Computed values

Crystal	Space group	Case	Theory	Result
HfZrV2Ge2	P4mm	-	vdW-DF2	N(E) within ~0.4 eV of E_F 0.547 states/eV per atom; alloy formation enthalpy from the P4/nmm parent compounds HfVGe and ZrVGe 0.620 meV per atom
MoIr3Al2	P4/mmm	-	PBEsol	N(E) within ~0.4 eV of E_F 0.330 states/eV per atom
chromium bismuth oxide CrBiO4	C2/c	-	AM05	N(E) within ~0.4 eV of E_F 0.375 states/eV per atom; electron spin polarization in an energy window around E_F 76.06 %; largest atomic spin magnetic moment 0.902 μB
intermetallic Pt2PdAl	P4/mbm	-	optB88-vdW	N(E) within ~0.4 eV of E_F 0.603 states/eV per atom
eta-AuSn4	Ccce	-	r2SCAN+SOC	N(E) within ~0.4 eV of E_F 0.400 states/eV per atom
intermetallic Sc3RuAl2	P4/mmm	-	HSE06	N(E) within ~0.4 eV of E_F 0.275 states/eV per atom
intermetallic Hf2ZrIr6Pt3	C2/m	-0.75% biaxial strain parallel to (001)	r²SCAN	N(E) within ~0.4 eV of E_F 0.461 states/eV per atom; strain energy 3.499 meV per atom; average of the two in-plane principal stresses (tension taken as positive) -4.906 GPa
zirconium vanadium carbide Zr2VC3	P4/mmm	cell parameters taken from Ta2VC3	r²SCAN	N(E) within ~0.4 eV of E_F 0.324 states/eV per atom
WTiSe3Te	P3m1	-	r2SCAN+D3(BJ)	N(E) within ~0.4 eV of E_F 0.353 states/eV per atom
intermetallic HfTa4Mo	P-1	-	r²SCAN	N(E) within ~0.4 eV of E_F 1.101 states/eV per atom; Γ-point frequency of the computational cell's topmost phonon branch 222.6 cm⁻¹
CaNiPt2Al2	Cmmm	-	r²SCAN	N(E) within ~0.4 eV of E_F 0.330 states/eV per atom; Γ-point frequency of the computational cell's topmost phonon branch 385.2 cm⁻¹; alloy formation enthalpy from the P6/mmm parent compounds CaNi3Al2 and CaPt3Al2 -44.30 meV per atom
intermetallic MgInZr8Ag2	I4/mmm	-	r2SCAN-L	N(E) within ~0.4 eV of E_F 0.879 states/eV per atom
In3Al4P4Bi3	R3m	-	LDA	N(E) within ~0.4 eV of E_F 0.319 states/eV per atom
CsCl-type CoHf	-	-	r²SCAN	N(E) within ~0.4 eV of E_F 0.431 states/eV per atom; electron spin polarization in an energy window around E_F 64.66 %; Γ-point frequency of the computational cell's topmost phonon branch 187.9 cm⁻¹; largest atomic spin magnetic moment 1.413 μB
Sn3Pb5	P-43m	-	HSE06	N(E) within ~0.4 eV of E_F 0.151 states/eV per atom; G_Hill 16.59 GPa; Hill Young's modulus E_H 42.68 GPa; Γ-point frequency of the computational cell's topmost phonon branch 145.6 cm⁻¹; ΔE_mix vs. Fd-3m Sn and Fd-3m Pb 32.89 meV per atom; Voigt-Reuss-Hill Poisson ratio ν_VRH 0.286
intermetallic VWPt2	C2/m	-	PBEsol	N(E) within ~0.4 eV of E_F 0.770 states/eV per atom